DFT results

Within MACE-MPA-0 (machine-learned potential), Cd1 Na2 Se4 Sn1 (I-4) (remark: doubtful: it relaxed to a cell whose proportions differ from the given one's by over 8%) is found to have an elastic Debye temperature of 146.5 K.

Al1 Fe2 Si1 (P4/mmm) was studied in GGA-PBEsol, where its elastic Debye temperature equals 689.3 K.

Ge1 Ir3 Mn2 (P-3m1) (6 GPa) was studied in r²SCAN, where its elastic Debye temperature equals 374.0 K.

In1 Sc2 Ti1 (P4/mmm) was studied in GGA-PBEsol, where its elastic Debye temperature equals 339.4 K.

Within GGA-PBEsol, CaSbO3 (C2/m) (on the lattice of BaSbO3) is found to have an elastic Debye temperature of 385.2 K.

LiCd2GaTe4 (I-4) was studied in LDA, where its elastic Debye temperature equals 170.0 K.

Within LC-ωPBE, O8 Sn1 Ti2 Zn2 (C2/m) is found to have an elastic Debye temperature of 416.6 K.

Within GGA-PBEsol, weberite-type La3NbO7 (Pnma) is found to have an elastic Debye temperature of 415.1 K.

Within GGA-PBEsol, L21 TiCo2Al is found to have an elastic Debye temperature of 569.4 K.